## Tl2Zn3RhF12 (space group C2/m, no. 12)
r2SCAN meta-GGA results
mean atomic volume: 16.0 Å³ per atom

## KAgPaSe3 (space group Cmcm)
r²SCAN+rVV10 results
magnitude of the Pa spin magnetic moment with spin-orbit coupling: 0.91 μ_B

## V2MoMnB4 (space group Pmm2, no. 25)
r2SCAN meta-GGA results
ρ × λ (worst axis): 43.1 ×10⁻¹⁶ Ω m²

## CsIr2Sb2 (space group I4/mmm, no. 139)
r²SCAN+rVV10 results
absolute value of eQV_zz/h at the antimony nucleus: 149 MHz
highest nuclear quadrupole resonance frequency of antimony: 44.7 MHz

## Gd4N2SeS2 (space group C2/m, no. 12)
r2SCAN meta-GGA results
nearest-neighbour bond length d(Gd–N): 2.17 Å
nearest-neighbour bond length d(Gd–S): 2.75 Å
nearest-neighbour bond length d(Gd–Se): 2.91 Å

## LaCuAl (space group P21/c, no. 14)
r2SCAN meta-GGA results
Bader partial charge averaged over La sites: 1.27 e
Bader partial charge averaged over Cu sites: -1.60 e
Bader partial charge averaged over Al sites: 0.32 e

## InGeTaS5 (space group P-1, no. 2)
r2SCAN meta-GGA results
effective mass of electrons: 0.48 m₀

## BaInNbO5 (space group C2/c, no. 15)
r²SCAN shifted to the HSE06 gap results
E_onset (direct absorption, α = 1/μm): 4.54 eV
calculated absorption onset relative to the band gap: 0.46 eV
E_onset (direct absorption, α = 10/μm): 4.92 eV
linear absorption coefficient (direct transitions, 589 nm): 0.00 per μm
ideal solar conversion efficiency of a 0.5 micron thick PV cell without phonon-assisted absorption: 0.0 %

## In4Ga4Sn (space group I4/mmm)
r2SCAN meta-GGA results
Ga 4p PDOS per atom integrated over occupied states: 1.8
band center ε_4p − EF of occupied Ga states: -3.84 eV
Sn 5s PDOS per atom integrated over occupied states: 1.6
band center ε_5s − EF of occupied Sn states: -6.37 eV
Sn 5p PDOS per atom integrated over occupied states: 2.2
band center ε_5p − EF of occupied Sn states: -3.17 eV

## RuSe2 (ruthenium diselenide) (space group Pnnm, no. 58)
r²SCAN with spin–orbit coupling results
r²SCAN bandgap including SOC: 0.81 eV
experiment: RuSe2 (Pa-3): band gap 0.9 eV

## Pt5SiAs (space group P4/mmm, no. 123)
r2SCAN meta-GGA results
bare intraband plasma frequency ħω_p: 3.63 eV
lowest unscreened intraband plasma energy over electric-field directions: 3.25 eV
lowest volume plasmon energy Ep: 17.32 eV
absorptance averaged over the solar spectrum in the opaque limit: 37 %
luminous transmittance T_lum for a 10 nm thin film: 12 %
hyperbolic bandwidth: 0.00 eV

## Nb4Rh3Ir (space group Pmmm, no. 47)
r2SCAN meta-GGA results
L*: 83
CIELAB red-green coordinate a*: -2
yellowness (b*): -1
chroma (C*ab): 2